[r2SCAN+D4] BiAsTe3 in C2/m, No. 12: ρ = 6.84 g/cm3, energy relative to competing phases = 31 meV/atom
[BEEF-vdW] Fe2CrO3F3 in P-1: ρ = 4.18 g/cm3
[r2SCAN meta-GGA] huntite-type YAl3(BO3)4: ρ = 3.74 g/cm3, energy relative to competing phases = -19 meV/atom, cohesive energy E_c = 6.77 eV atom⁻¹; vs experiment: density 3.72 g/cm³ (huntite type, single crystal)
[DFT (PBE)] Ag2Ba2Te2S in R-3m, No. 166: ρ = 5.73 g/cm3, energy relative to competing phases = 26 meV/atom, cohesive energy E_c = 3.54 eV atom⁻¹
[DFT (PBE)] CaIn2P2 in P63/mmc, No. 194: ρ = 4.35 g/cm3, energy relative to competing phases = -47 meV/atom, cohesive energy E_c = 3.32 eV atom⁻¹
[r2SCAN+rVV10] K2CuCl2F2 in Cmce, No. 64: ρ = 3.06 g/cm3, energy relative to competing phases = -17 meV/atom, cohesive energy E_c = 3.65 eV atom⁻¹
[DFT (PBE)] T′-La2PdO4 in I4/mmm, No. 139: ρ = 7.03 g/cm3, energy relative to competing phases = 58 meV/atom, cohesive energy E_c = 6.08 eV atom⁻¹, density of states at the Fermi energy = 0.45 per eV per atom; vs experiment: density 7.177 g/cm³ (powder, X-ray)
[r2SCAN meta-GGA] YScCu2In in P42/mnm: ρ = 6.41 g/cm3, energy relative to competing phases = 19 meV/atom, cohesive energy E_c = 4.07 eV atom⁻¹, density of states at the Fermi energy = 0.85 per eV per atom
[r2SCAN meta-GGA] half-Heusler CrNiAs: ρ = 7.02 g/cm3, energy relative to competing phases = 157 meV/atom, cohesive energy E_c = 3.85 eV atom⁻¹, density of states at the Fermi energy = 0.67 per eV per atom
[r2SCAN meta-GGA] CrMoF6 in R-3: ρ = 4.24 g/cm3, cohesive energy E_c = 4.66 eV atom⁻¹
[r2SCAN+U] MnFeF5 in Ima2, No. 46: ρ = 4.12 g/cm3, energy relative to competing phases = 41 meV/atom
[r2SCAN meta-GGA] Li2MnCuP2 in I-42d, No. 122: ρ = 3.61 g/cm3, cohesive energy E_c = 3.39 eV atom⁻¹, density of states at the Fermi energy = 0.243 per eV per atom